First-principles data

Li2ZnGeS4 [Pc]
functional: DFT-r2SCAN
mean electron effective mass: 1.10 electron masses

HfTi₃Fe₄ [No. 123]
functional: DFT-r2SCAN
states at Fermi level with spin-orbit coupling: 0.18 per eV per atom
cohesive energy with spin-orbit coupling: 4.97 eV/atom